First-principles data

Mo(110)-(2×1) with 0.5 ML of O in threefold hollow sites, surface Mo atom (bonded to O and 10 Mo, and to O of the adsorbate; 1.1 Å below the adsorbate-free surface's top heavy atom; one of 2 alike) beside intact adsorbed hexafluoroacetylacetone (enol), coverage 0.89 per nm² by PBEsol ΔSCF on r2SCAN+rVV10 geometries (remark: its lab check passed, but had no case like this; at best metastable, as a reacted form is lower) → Mo 3d5/2 binding energy (referenced to the Fermi level, calibrated to one measured line) 228.11 eV, binding energy offset of the molybdenum 3d5/2 photoemission peak from the substrate's own peak 0.21 eV